tetragonal IrRuW2 (No. 123) was studied in PET-OMat-S (machine-learned potential), where its formation energy equals -0.11 eV per atom.
Within GFN1-xTB (tight binding), CaTi2O5 (Pmmn) (remark: doubtful: it relaxed to a cell whose proportions differ from the given one's by over 8%) is found to have a computed band gap of 2.00 eV.
orthorhombic O3SiZn (No. 38) was studied in HSE, where its computed band gap equals 4.84 eV.
Within GGA-PBEsol, orthorhombic Mg3Si4Y2Zn (No. 69) is found to have a volume of 19.0 Å³ per atom.
Within HSE, cubic FeIr7 (No. 225) (at 20 GPa) (remark: not the ground state) is found to have a lowest optical phonon at the zone centre (negative if imaginary) of 108.0 cm⁻¹.
orthorhombic AlB2GaP4 (No. 38) was studied in GGA-PBEsol, where its volume equals 15.6 Å³ per atom.
Within vdW-DF-cx, rhombohedral Al3AuMg2 (No. 166) is found to have a volume of 18.4 Å³ per atom.
monoclinic AsBaCaIn2P (No. 12) was studied in GGA-PBEsol, where its volume equals 27.7 Å³ per atom.
Within PBEsol+DMFT, tetragonal Fe4PdPt3 (No. 139) is found to have a largest lasting moment of a d shell in the paramagnet of 2.717 μB and a largest instantaneous moment of a d shell of 2.900 μB.
rhombohedral BaI6KRbSn (No. 146) was studied in r2SCAN+SOC, where its mean electron effective mass equals 0.96 electron masses.
Within Stillinger-Weber (force field), orthorhombic Cd4HgSe4Te (No. 44) (remark: without LO-TO splitting) is found to have a highest zone-center phonon frequency of 253 cm⁻¹.
Within HISS, Fe4HfSi3 (P4/mmm) is found to have a bulk modulus of 279 GPa.
tetragonal Na2PS4Tl (No. 121) was studied in r²SCAN, where its volume equals 25.0 Å³ per atom.
orthorhombic Hf3NbPd8 (No. 71) was studied in HSE, where its density of states within about 0.4 eV of the Fermi level equals 0.386 states/eV per atom.
cubic Cu4PtTa (No. 216) was studied in HSE, where its computed band gap equals 0.00 eV.
NbAs2 (C2/m) (+3% biaxial strain in the (100) plane, other dimensions held) was studied in N12, where its energy relative to the unstrained cell equals 28.22 meV/atom and its mean in-plane stress, positive in tension equals 8.607 GPa.
Within GGA-PBEsol, monoclinic O2Sr (No. 15) (at 7.5 GPa) is found to have a longest distance from O to its first shell of neighbours of 1.476 Å and a change in volume of -14.04 %.
orthorhombic AgAs4Ba4Li3 (No. 44) was studied in MS1, where its computed band gap equals 0.96 eV.
monoclinic CdGa4O8Zn (No. 12) (+3.6% shear strain between [001] and [010]) was studied in evGW0@r2SCAN, where its computed band gap equals 2.93 eV.
tetragonal Pd5VZn (No. 123) was studied in PET-OMat-S (machine-learned potential), where its shear modulus (Hill average) equals 57.92 GPa, its Young's modulus (Hill average) equals 152.0 GPa, its elastic constant C11 equals 208.9 GPa, its elastic constant C12 equals 100.9 GPa, its elastic constant C13 equals 113.4 GPa and its elastic constant C33 equals 152.0 GPa.
tetragonal Ag2GeMgO4 (No. 82) was studied in MACE-MPA-0 (machine-learned potential), where its lowest optical phonon at the zone centre (negative if imaginary) equals 29.38 cm⁻¹.
Within SevenNet-l3i5 (machine-learned potential), MnZnP2O7 (C2) is found to have a shear modulus (Hill average) of 41.38 GPa, a Young's modulus (Hill average) of 110.7 GPa, a Poisson's ratio (Hill average) of 0.338, a longitudinal speed of sound in a polycrystal of 6.624 km/s, a transverse speed of sound in a polycrystal of 3.277 km/s and an elastic Debye temperature of 484.8 K.
HgZn2Te3 (P3m1) was studied in PET-OMat-S (machine-learned potential), where its lowest optical phonon at the zone centre (negative if imaginary) equals 25.28 cm⁻¹.
SnH4 (C2/c) (at 8 GPa) was studied in rMGGAC, where its computed band gap equals 3.23 eV.
monoclinic Ca3GeO8Sr3 (No. 12) was studied in GGA-PBEsol, where its static dielectric constant equals 17.2.
Within SCAN0, tetragonal C3GeSi4 (No. 121) is found to have a computed smallest direct gap of 1.654 eV.
orthorhombic CsO6Rb (No. 65) was studied in r²SCAN, where its formation energy equals -0.62 eV per atom.
Within HSE, triclinic LaNiO4 (No. 2) (+2% uniaxial strain along [001], other dimensions held) is found to have a net magnetic moment of 0.17 μB per atom.
Within r²SCAN, orthorhombic Al2NbTi2 (No. 38) is found to have a density of 4.866 g/cm³, a mean distance to the nearest neighbour of 2.677 Å, a lattice constant a of 2.759 Å, a lattice constant b of 4.459 Å, a lattice constant c of 13.46 Å and a mean distance from the Nb site to its 11 nearest neighbours of 2.815 Å.
orthorhombic B4NbTi (No. 47) (1 + 1 superlattice) was studied in r²SCAN, where its mean distance from Nb to its 12 nearest neighbours equals 2.420 Å.
Within GFN1-xTB (tight binding), tetragonal B3N2P (No. 119) is found to have a shear modulus (Hill average) of 231.2 GPa, a Young's modulus (Hill average) of 542.7 GPa, an elastic constant C11 of 621.3 GPa, an elastic constant C12 of 54.79 GPa and an elastic constant C13 of 151.3 GPa.
BaTiP2O8 (P-3m1) was studied in HSE06+BSE, where its binding energy of the lowest direct exciton equals 1.273 eV and its refractive index at 589 nm with excitons equals 1.933.